Within PBEsol, the (100) surface of ScFeSi in I4/mmm (5.8 Å film) is found to have a magnetic moment of 0.27 μB per atom.

Within LAK, a (11-20)-oriented BeHfSi surface in P63/mmc (9.2 Å slab) is found to have a computed band gap of 0.00 eV.

PtAuSn4 in P4/mmm was studied in PBEsol, where its elastic constant C33 equals 126.9 GPa, its elastic constant C44 equals 7.18 GPa, its Poisson's ratio (Hill average) equals 0.431, its longitudinal speed of sound in a polycrystal equals 3.273 km/s, its transverse speed of sound in a polycrystal equals 1.142 km/s and its elastic Debye temperature equals 134.7 K.

SrRhGa6 in P4/mmm was studied in r2SCAN, where its lattice constant a equals 4.318 Å and its lattice constant c equals 8.203 Å.

Within HSE06, a (110)-oriented BaAgInP2 surface in C2/m (8.1 Å slab) is found to have a computed smallest direct gap of 1.484 eV.

YMn3Al3GaO12 in R-3 was studied in PBEsol (remark: not the ground state), where its Poisson's ratio (Hill average) equals 0.261, its longitudinal speed of sound in a polycrystal equals 8.576 km/s, its transverse speed of sound in a polycrystal equals 4.876 km/s and its elastic Debye temperature equals 765.8 K.

MgSc4AgZn2 in R-3m was studied in r2SCAN, where its lattice constant a equals 4.823 Å, its lattice constant c equals 23.67 Å, its density equals 4.625 g/cm³, its mean distance to the nearest neighbour equals 2.894 Å and its shortest distance between two atoms equals 2.850 Å.

A film, in (001) orientation, of Fe2Co (slab thickness ca. 12 Å, Miller indices {110} in the underlying cubic lattice, Ru substitution at the outermost Fe positions) was studied in PBEsol, where its work function equals 5.45 eV.

Within HSE06, a (010)-oriented InGeTe3 surface in P21/m (10.6 Å slab) is found to have a work function of 5.21 eV.

ordered Mg0.5Cd0.5S0.75Se0.25 in Amm2 was studied in WC, where its formation energy equals -1.00 eV per atom.

Within rVV10, the (100) surface of TiIrZn2 in P21/m (9.9 Å film) (remark: doubtful: it includes the strain energy of another functional's geometry) is found to have a surface energy of 1.40 J/m².

Within r2SCAN, As substituting for S in NaBaAgSnS4 in I-4 (6.25% As) is found to have a computed widest gap near the Fermi level of 1.149 eV and a computed gap between filled and empty levels of 0.341 eV.

A sheet of SnAsSe3 in P63mc (2 layers) was studied in r2SCAN+D3(BJ), where its density of states within about 0.2 eV of the Fermi level equals 0.509 states/eV per atom.

Within optB88-vdW, the neutral Cu_{Ca} defect (16-fold site) in Ca3Pt7Cu2 in C2/m (36-atom supercell) is found to have a density of states within about 0.4 eV of the Fermi level of 0.530 states/eV per atom.

A 2D sheet of AgBrCl was studied in GFN1-xTB (tight binding) (remark: doubtful: it relaxed to a cell whose proportions differ from the given one's by over 8%), where its density of states within about 0.4 eV of the Fermi level equals 0.878 states/eV per atom.

Within r2SCAN+SOC, Ta2WRu9 in P4/mmm is found to have a density of states within about 0.4 eV of the Fermi level of 1.012 states/eV per atom.

BaPt2GeBi in P21/m was studied in PET-OMAD-S (machine-learned potential), where its volume equals 22.8 Å³ per atom.

The (010) surface of SrSnS2 in Cm (5.9 Å film) was studied in MS2, where its ionization energy equals 3.86 eV.

ordered Cd0.6Zn0.4Se0.6Te0.4 in P1 was studied in LDA, where its computed widest gap near the Fermi level equals 0.223 eV and its computed gap between filled and empty levels equals 0.223 eV.

Within r2SCAN, AlBSb2 in I-42d is found to have a hole mass (harmonic mean over directions) of 0.271 m_e and an energy of mixing from AlSb and BSb in the P42/mnm structure of 189.3 meV/atom.

Within PBEsol, a (100)-oriented TaCo4Al3 surface in I4/mmm (4.1 Å slab) is found to have a work function of 4.85 eV.

Within r2SCAN, Bi substituting for Sb in Ag3SbSe3 in R-3 (1 in 4) is found to have a computed widest gap near the Fermi level of 0.798 eV and a computed gap between filled and empty levels of 0.798 eV.

Within mBEEF, the (10-11) surface of Pt2NiSi4 in R-3m (9.7 Å film) is found to have a density of states within about 0.2 eV of the Fermi level of 0.383 states/eV per atom.

Within SevenNet-0 (machine-learned potential), wolframite-type MgMoO4 in P2/c is found to have a bulk modulus of 120 GPa.